r2SCAN+rVV10 run on freestanding (001)-oriented HfO2 thin film 6 cation layers thick, cut from the ferroelectric orthorhombic Pca2_1 phase, polar axis c, at +1.5% biaxial strain, with 1 × (OH⁻ added on the positive face and H⁺ added on the negative face) per 27 Å² cell (remark: not checked against measurements) finished: spacing between cation layers 1 and 2 (counted from the polarization's positive face) = 2.377 Å, spacing between cation layers 2 and 3 (counted from the polarization's positive face) = 2.473 Å, spacing between cation layers 3 and 4 (counted from the polarization's positive face) = 2.476 Å, spacing between cation layers 4 and 5 (counted from the polarization's positive face) = 2.509 Å, spacing between cation layers 5 and 6 (counted from the polarization's positive face) = 2.456 Å
r2SCAN+rVV10 run on isolated slab with 8 metal-atom layers built from bulk antipolar Pbca ZrO2 in the (010) orientation, indexed on a 10.1 × 5.3 × 5.1 Å cell, bare (remark: not checked against measurements) finished: spacing between cation layers 1 and 2 (counted from the surface, mean of both faces) = 2.521 Å, spacing between cation layers 2 and 3 (counted from the surface, mean of both faces) = 2.643 Å, spacing between cation layers 3 and 4 (counted from the surface, mean of both faces) = 2.635 Å, spacing between cation layers 4 and 5 (counted from the surface, mean of both faces) = 2.629 Å
r2SCAN+rVV10 run on free-standing Hf0.5Zr0.5O2 slab (parent phase: monoclinic P21/c, orientation: (010), cation layers: 6), Hf and Zr in alternate planes, at -1.5% biaxial strain, bare (remark: not checked against measurements) finished: spacing between cation layers 1 and 2 (counted from the face with the higher vacuum level) = 2.428 Å, spacing between cation layers 2 and 3 (counted from the face with the higher vacuum level) = 2.687 Å, spacing between cation layers 3 and 4 (counted from the face with the higher vacuum level) = 2.616 Å, spacing between cation layers 4 and 5 (counted from the face with the higher vacuum level) = 2.683 Å, spacing between cation layers 5 and 6 (counted from the face with the higher vacuum level) = 2.431 Å